DFT results

one-shot HSE06 on r2SCAN+rVV10 orbitals and geometries predicts that a free-standing (-101) film of 8 cation layers cut from monoclinic (P21/c) Hf0.5Zr0.5O2 (Hf and Zr in alternate planes, at -3% biaxial strain, bare) (remark: this method missed its lab check; the k-mesh can miss a band edge) has an E_vac − E_VBM(bulk) averaged over both surfaces of 7.60 eV.